Simulation summary

According to r2SCAN meta-GGA, AgAlSiTe2Se2 in No. 5 has a mean distance from Te to its 3 nearest neighbours of 2.643 Å and a mean distance from Se to its 3 nearest neighbours of 2.485 Å. At the r2SCAN+D3(BJ) level, Ga2Te3 in No. 12 shows a mean distance from Te to its 3 nearest neighbours of 2.713 Å. At the r2SCAN+D3(BJ) level, Al2S2Te in No. 12 shows a mean distance from Te to its 3 nearest neighbours of 2.680 Å. According to r2SCAN meta-GGA, Li2AcAlTeSe2S in P1 has a mean distance from Te to its 3 nearest neighbours of 2.722 Å. At the r2SCAN meta-GGA level, K2ScSbTe4 in P2/m shows a mean distance from Te to its 3 nearest neighbours of 3.029 Å. According to r2SCAN+D3(BJ), ordered SnPtS2Te0.5Se1.5 in No. 8 has a mean distance from Te to its 3 nearest neighbours of 2.712 Å and a mean distance from Se to its 3 nearest neighbours of 2.575 Å. At the r2SCAN+D3(BJ) level, ordered SnS1.5Te0.25Se0.25 in No. 1 shows a mean distance from Te to its 3 nearest neighbours of 2.858 Å. According to r2SCAN meta-GGA, KScTeSe in P1 has a mean distance from Te to its 3 nearest neighbours of 2.954 Å. At the r2SCAN meta-GGA level, Rb3Sc3Te4Se2 in No. 12 shows a mean distance from Te to its 3 nearest neighbours of 2.971 Å and a mean distance from Se to its 3 nearest neighbours of 2.755 Å. At the r2SCAN+D3(BJ) level, ordered HgTe0.5Se0.5 in No. 31 shows a mean distance from Te to its 3 nearest neighbours of 2.761 Å. At the r2SCAN+D3(BJ) level, ordered TaWSe3Te0.5S0.5 in No. 8 shows a mean distance from Te to its 3 nearest neighbours of 2.743 Å and a mean distance from S to its 3 nearest neighbours of 2.418 Å. At the rVV10 level, Hf2SnSTe3Se2 in No. 1 shows a mean distance from Te to its 3 nearest neighbours of 2.963 Å. According to r2SCAN meta-GGA, BaScAgTeSe2 in Cmc21 has a mean distance from Te to its 3 nearest neighbours of 2.917 Å. According to HSE06 hybrid DFT, SbGa3Se4Te2 in Cm has a mean distance from Te to its 3 nearest neighbours of 2.733 Å. According to r2SCAN+rVV10, ordered AlSiTe0.5S0.5 in No. 10 has a mean distance from Te to its 3 nearest neighbours of 2.646 Å and a mean distance from S to its 3 nearest neighbours of 2.344 Å. At the r2SCAN+D3(BJ) level, ordered BiSbSTe0.5Se1.5 in No. 8 shows a mean distance from Te to its 3 nearest neighbours of 2.991 Å and a mean distance from Se to its 3 nearest neighbours of 2.955 Å. At the HSE06 hybrid DFT level, K2Na2Cu4TeSe3 in Cm shows a mean distance from Te to its 3 nearest neighbours of 2.527 Å and a mean distance from Se to its 3 nearest neighbours of 2.428 Å. According to DFT (PBEsol), ordered Ge0.5Sn0.5Te0.5Se0.5 in No. 8 has a mean distance from Te to its 3 nearest neighbours of 2.888 Å. According to rVV10, Pb3Zn3Te4Se2 in No. 1 has a mean distance from Te to its 3 nearest neighbours of 2.826 Å. At the r2SCAN meta-GGA level, CdGaAlSTeSe2 in No. 1 shows a mean distance from Te to its 3 nearest neighbours of 2.678 Å. According to rVV10, As4Te3SeCl4 in No. 1 has a mean distance from Te to its 3 nearest neighbours of 2.793 Å. According to r2SCAN meta-GGA, Cs3La3TeS5 in No. 8 has a mean distance from Te to its 3 nearest neighbours of 3.265 Å and a mean distance from S to its 3 nearest neighbours of 2.925 Å. According to rVV10, Hf2SnSTe4Se in No. 1 has a mean distance from Te to its 3 nearest neighbours of 2.996 Å. At the rVV10 level, ZrSn3Te5Se3 in No. 1 shows a mean distance from Te to its 3 nearest neighbours of 3.048 Å.